First-principles data

formula	symmetry	functional	incompressibility [GPa]
Ru4GeSi3	R3	PBEsol	221